First-principles data

At the HISS level, complex of one oxygen vacancy and 2 fluorine atoms near the a-SiO2/a-InGaZnO4 interface (2.2 Å into the a-InGaZnO4 from interface 2) (remark: one site in one model; shallow levels aren't counted) shows a thermodynamically stable charge state for all Fermi levels in the gap of amorphous InGaZnO4 of 0.00 e.
According to TASK, Mg on Ga's site with added H near the interface of amorphous Al2O3 on amorphous InGaZnO4 (2.3 Å into the amorphous InGaZnO4 from interface 1) (remark: one site in one model; shallow levels aren't counted) has a thermodynamically stable charge state for all Fermi levels in the gap of amorphous InGaZnO4 of 0.00 e.